First-principles data

the Fe interstitial embedded within the layer of free-standing monolayer InSe was studied in r2SCAN+rVV10 (remark: the same atoms are lower as another defect; not checked against measurements), where its binding energy of the free neutral atom to the sheet (positive if bound) equals 2.61 eV.

a freestanding (0001)-oriented film of wurtzite GaN (P63mc, 6 cation layers thick) (2 by 2 cell, the positive face taking up 1 Cl⁻ and the negative face the same number of H⁺ for every 35 Å²) was studied in LDA on r2SCAN+rVV10 geometries (remark: not checked against measurements; unsure, as the film's gap is nearly or fully closed in r2SCAN+rVV10; without spin, though a triplet is lower in r2SCAN+rVV10; it may have no barrier to the lower form; sensitive to the arrangement of H; only metastable), where its vacuum-level shift on going from the negatively to the positively polarised face equals -0.79 eV.

B on Si's site next to O on N's site in Si2N2O in Cmc21 (charge 0, C1 symmetry, local vibrational mode: the 2nd highest of 2, in a phonon gap) was studied in r2SCAN meta-GGA (remark: its lab check passed, but had no case like this; may lie within the host's longitudinal optical band), where its ¹¹B→¹⁰B isotope shift of the harmonic frequency for the defect's B atom equals 3.8 cm⁻¹.

Within HSE06 hybrid DFT, interstitial H near the interface of SiO2 on the polar faces of 4H-SiC (model 3) (4.7 Å into the 4H-SiC from interface 2, the C face, (000-1), of 4H-SiC against SiO2, bonded to 1 C at charge +1, bonded to 3 Si at charge -1) (remark: one site in one model; this method missed its lab check) is found to have a (+1/-1) charge transition level above the VBM of 4H-SiC of 1.84 eV, a +1/-1 ionization level below the CBM of 4H-SiC of 1.29 eV, a thermodynamic charge-state transition energy (+1/-1) measured from the valence band top of amorphous SiO2 of 4.54 eV and a CTL (+1/-1) depth below the a-SiO2 CBM of 2.93 eV.

Within DFT-LDA, anatase TiO2 with 4 Mg for Ti and 8 Sb for Ti in 12 formula units (lowest arrangement found, stress-free, space group Cm, the ideal anatase cell's axes a ≤ b, single domain at 0 K and fixed strain) (remark: the same calculation in r2SCAN+rVV10 missed its lab check) is found to have a mean static relative permittivity of 9.14, a static dielectric constant ε_0 in the a direction of 9.45, a total (electronic + ionic) dielectric constant along b of 9.73 and a static dielectric tensor component ε_cc of 8.24.

Interstitial Pd in BiSbTe3 in P2/m (an ordered alloy) was studied in r2SCAN+rVV10, where its d_NN(Pd–Te) at q = 0 equals 2.67 Å.

A pair made of a F interstitial and La replacing Hf (F_{i}–La_{Hf}) in monoclinic hafnium oxide (charge -2, atom: F with 3 Hf at 2.21 to 2.83 Å, 7 O at 2.35 to 2.72 Å and 1 La at 2.47 Å, part of the defect) was studied in HSE06 ΔSCF on r2SCAN geometries (remark: such values missed their lab check, which had only other elements), where its F 1s BE shift referenced to the fluorine-on-oxygen defect with charge +1 equals -2.15 eV.

A pair made of a F interstitial and Mg replacing Si (F_{i}–Mg_{Si}) in 4H-silicon carbide (4H polytype, charge 0, spin 1/2, on the quasi-cubic site of Si, about Cs symmetry, nucleus: C with 4 Si at 1.86 to 1.89 Å, 2.92 Å from the atom with the most spin, mean of 2 alike) was studied in r2SCAN on HSE06 geometries, where its spin-up minus spin-down electron count in the atom's Voronoi cell equals 0.019 electrons.

an adatom of Cl on the Se face on free-standing monolayer WSSe (Janus 2H) was studied in rev-vdW-DF2 (remark: its spin or shape changed in this method; such values missed their lab check), where its charge-state transition level (-/0) referenced to the VBM equals 0.55 eV, its charge-state transition level (-/0) under the CBM equals 1.20 eV and its vacuum-referenced (0/-1) charge transition level equals -5.09 eV.

Within rev-vdW-DF2//r2SCAN+rVV10, the ligand transfer F* + Hacac → acac* + HF, which hands acac to a top Sn atom (originally bonded to 6 F) on SnF4(001) (surface unit cell of 1.65 nm²) (remark: not checked against measurements) is found to have an adsorption energy E_ads prior to reaction, with negative values for exothermic adsorption of -1.53 eV and a net reaction energy including product desorption, relative to the separated reactants of -0.54 eV.

Within r2SCAN-D4/SMD//B3LYP-D4, the oxidative attack of peracetic acid on the Si–Ge bond of SiH(GeH3)(SiH3)–GeH3 (a cluster mimicking SiGe) in aqueous medium (alternative path (not the lowest found) via multi-step oxidation, 3 extra explicit waters, 1 M etchant) (remark: this method missed its lab check; rough, as a constrained structure stands in for a saddle; ωB97M-V's barriers for Ge and SiGe are far above those from measured etch rates) is found to have a Δ‡G at 25 °C (greatest increase from the reactants or any preceding local minimum) of 80.3 kJ mol⁻¹.

N on O's site in amorphous In-Ga-Zn oxide (In:Ga:Zn = 3:1:1) (at an O site originally bonded to Zn at 1.92 Å, In at 2.06 Å, In at 2.08 Å) was studied in HSE06 hybrid DFT (remark: a learned potential made the glass; not checked against measurements, and a related check on crystals missed; the RPA puts such levels lower in energy; one site in one model; includes a lasting rearrangement of the glass), where its charge-state transition level (-/+) under the CBM equals 0.45 eV.

An O atom (bonded to 2 Ga and 1 Zn; 3.44 Å from the defect) at an O vacancy holding one H (charge +1; as H on metal; the missing O was bonded to 4 Zn; nearest metals Zn at 1.7 Å, Zn at 1.9 Å, Zn at 2.1 Å, Zn at 2.4 Å and Zn at 3.4 Å) in a-Ga-Zn-O (cation ratio Ga:Zn = 1:2) was studied in r2SCAN meta-GGA (remark: not checked against measurements; a learned potential made the glass; without the cell's charged background, about 0.2 eV higher per unit of positive charge; with the core hole its sign may differ), where its O 1s binding energy shift in the initial-state approximation, relative to the O mean in the pristine film equals -0.03 eV and its O 1s binding energy shift in the initial-state approximation, relative to the same atom without the defect equals -0.06 eV.

Within optB88-vdW//rev-vdW-DF2, the dissociation step *CH2CCHC → *CH2C + *CHC on C/Ir(111) with 3.9 C atoms per nm² already on the surface (1.03 nm² surface supercell) (remark: the same calculation in rev-vdW-DF2 missed its lab check on clean surfaces' barriers; the layer rearranges into a higher form than its reference, and a lower one may exist; the search may have missed a lower arrangement of the layer) is found to have an activation energy from the adsorbed reactant of 1.64 eV, a reverse barrier height, E_b,rev, from products at infinite separation on the surface of 1.01 eV and a change in transition-state energy from the clean surface, with both energies relative to the gas of 1.00 eV.

Within r2SCAN+rVV10, Ti(OMe)4 adsorbed on bare monoclinic ZrO2(-111) (molecular adsorption, coverage 0.75 nm⁻²) (remark: not checked against measurements; counts from the monomer, though the vapour can be largely dimers) is found to have an E_ad (negative values indicate attraction to the surface) of -3.74 eV.

An O atom (bonded to 1 Ga and 3 Zn; 3.16 Å from the defect) at an O vacancy holding one H (charge +1; as H on metal; the missing O was bonded to 4 Zn; nearest metals Zn at 1.8 Å, Zn at 2.1 Å, Zn at 2.7 Å, Zn at 2.8 Å and Ga at 3.5 Å) in a-InGaZnO (In:Ga:Zn = 1:3:6) was studied in LAK on r2SCAN geometries (remark: such values missed their lab check; a learned potential made the glass), where its ¹⁷O quadrupole coupling constant (C_Q) equals 0.85 MHz.

the reaction NiCp2(g) + SiH2I2(g) → NiSi(s) + 2 CpH(g) + I2(g) was studied in RPBE//rev-vdW-DF2 (remark: this method missed its lab check, putting depositions too far uphill), where its electronic energy of reaction equals -0.59 eV, its Gibbs reaction energy at 200 °C, all gases at 1 bar each equals -1.06 eV, its Gibbs reaction energy at 300 °C, all gases at 1 bar each equals -1.18 eV and its Gibbs reaction energy at 400 °C, all gases at 1 bar each equals -1.29 eV.

wurtzite-type Al0.75Sc0.25N containing Si at 6.25% of cation sites and charge-balancing cation vacancies at 2.08% of cation sites ((0001)-oriented film at -2% epitaxial strain, biaxial, one Al32Sc12Si3N48 special quasirandom structure, uniform switching through the hexagonal layered (h-BN-type) phase) was studied in r2SCAN meta-GGA (remark: the same calculation in r2SCAN+rVV10 missed its lab check; real films switch at far lower fields), where its intrinsic coercive field from the maximum slope of the switching path, forward equals 34.8 MV/cm and its intrinsic E_c from the steepest slope of the path (backward) equals 36.0 MV/cm.

Within r2SCAN meta-GGA, C diffusing interstitially in MoN (molybdenum mononitride) in Pnma (in its equilibrium configuration C kicks out a host N atom and occupies its site) (remark: not checked against measurements; a lower path may have been missed; reaching this path from the most stable site may cost more) is found to have a migration energy E_m within the (100) plane excluding ZPE of 3.23 eV and an energy barrier to diffusion parallel to the (100) plane including zero-point vibrational energy of 3.21 eV.

Within DLPNO-CCSD(T)/CBS//B3LYP-D4 plus ωB97M-V/SMD solvation, H3O⁺-mediated Si–N hydrolysis in the SiN_x cluster model SiF3-NHSiH3 in aqueous acid (1 extra explicit H2O, etchant concentration 1 mol/L, stepwise via adduct) (remark: this method missed its lab check; with so few waters the barrier may be far off; ωB97M-V's Si-N barriers are far below those from measured etch rates) is found to have a Δ‡G at 25 °C (greatest increase from the reactants or any preceding local minimum) of 51.8 kJ mol⁻¹ and a log₁₀(k_TST/s⁻¹) per bond (25 °C, [etchant] = 1 M) of 3.7.

Within ωB97M-V/C-PCM//B3LYP-D4, the aqueous cleavage of the Si-N bond of Si(OH)F2-NHSiH3 (a cluster model of silicon nitride) by HO2⁻ (keeping its O-O bond) (3 further explicit waters, etchant at 1 mol/L, associative path) (remark: this method missed its lab check; the change with temperature is unreliable; a deeper minimum may come first, from which it would be higher; ωB97M-V's Si-N barriers are far below those from measured etch rates) is found to have a log₁₀(k_TST/s⁻¹) per bond (80 °C, [etchant] = 1 M) of 6.2.

The ligand transfer F* + Zn(acac)2 → acac* + ZnF(acac), which hands acac to a top La atom (originally bonded to 9 F) on LaF3(0001) (surface unit cell of 1.33 nm²) was studied in r2SCAN+rVV10 (remark: not checked against measurements), where its adsorption energy E_ads prior to reaction, with negative values for exothermic adsorption equals -2.00 eV, its net reaction energy including product desorption, relative to the separated reactants equals 0.73 eV, its energy of reaction from the isolated reactants to the adsorbed products, without desorption equals -1.15 eV, its E_des(product) equals 1.88 eV and its overall reaction energy for the lowest-energy surface structure found, separated reactants to separated products equals 0.54 eV.

A pair made of C replacing N and C replacing B (C_{N}–C_{B}) in BN (boron nitride) in F-43m (ground-state configuration in each charge state) was studied in DD-r2SCAN (remark: not checked against measurements), where its algebraically smallest eigenvalue of P_ij, the elastic dipole tensor, in the 0 charge state (positive if the crystal expands) equals 0.3 eV, its intermediate principal elastic dipole component, charge 0 (sign convention: positive = expansive) equals 0.6 eV and its largest principal value of the elastic dipole tensor in charge state 0 (positive for lattice expansion) equals 0.6 eV.

Within B3LYP-D4/C-PCM, the second transition state in the aqueous oxidation of the Si-H bond of Si(OH)3-H by H2SO5 (3 further explicit waters, etchant at 1 mol/L, its parts already together, multistep oxidation; at this point: H-O forms, Si-H breaks, O-O breaks and 2 H transfers) is found to have a Si–H(leaving group) distance of 1.566 Å and a magnitude of the imaginary vibrational frequency of 613 cm⁻¹.